Simulation summary

PBE run on KCl finished: low-frequency dielectric constant = 5.4; vs observed: static permittivity 5.03 (298 K, at 10 kHz)